| compound | symmetry | case | theory | result |
|---|---|---|---|---|
| rhombohedral LaAlO3 | R-3c | partner: Ni(111) | r²SCAN+rVV10 | work of adhesion to Ni(111) by r2SCAN+rVV10 1.41 J/m² |
| In0.9375Ga0.0625As/AlAs0.875Sb0.125 heterojunction, strained to In0.625Al0.375As (001) | - | - | HSE06 + spin-orbit coupling | electron barrier from the first layer into the second 0.841 eV; hole barrier from the first layer into the second 0.290 eV; calculated first layer's gap 0.341 eV; calculated second layer's gap 1.47 eV |